| Compound | System | Functional | Remark | Result |
|---|---|---|---|---|
| antipolar orthorhombic (Pbca) Hf0.5Zr0.5O2 with Al on 6.25% of the cation sites and compensating vacancies on 1.56% of the O sites | clamped to the polar phase's (111) plane at -1% biaxial strain, in its own lowest orientation, one quasi-random Hf15Zr15Al2O63 cell | r2SCAN | not checked against measurements | energy difference from the polar Pca2_1 film, E − E_film(Pca2_1) 4.6 meV per formula unit |
| non-crystalline SiO2 with 4.1 surface OH groups per square nanometer | MoO2Cl2 adsorbed on a full inhibitor layer of (diethylamino)trimethylsilane (bound by SiMe3(NEt2) + H* → SiC3H9* + C4H11N; 2.8 per nm²), less one molecule per cell,, lateral cell area: 1.45 nm² | r²SCAN+rVV10 | one patch of a glass that a learned potential made; the slab has a lower form | minimum interatomic distance between Cl of the adsorbed molecule and H of the substrate surface 2.59 angstrom; minimum interatomic distance between Mo of the adsorbed molecule and O of the substrate surface 2.45 angstrom; precursor Mo height relative to the top of the undisturbed layer (highest heavy atom) 0.3 angstrom; net Bader charge of the adsorbed molecule -0.05 e |
| a single Pd adatom on hydroxylated α-Al2O3(0001), with 15.3 bridging OH per nm² | unreacted with the surface | rev-vdW-DF2 | the same calculation in r2SCAN+rVV10 missed its lab check | adatom adsorption energy vs. free atom, sign chosen so that positive means bound 1.22 eV |
| β-Si3N4(0001) with 6.0 NH2 and 6.0 NH per nm² | reaction N-H* + N-SiH2Cl* → (N)2SiH2* + HCl (later ligand exchange; following N-H* + SiH2Cl2 → N-SiH2Cl* + HCl; the grafted Si is bonded to one NH of the surface), 1.50 nm² cell | transition-state theory on r²SCAN+rVV10 | this method missed its lab check on barriers; may be largely strain; the products lie above the transition state | log10[k(100 °C)/s⁻¹] -12.0; log10[k(200 °C)/s⁻¹] -6.9; log10[k(300 °C)/s⁻¹] -3.7; log10[k(400 °C)/s⁻¹] -1.4 |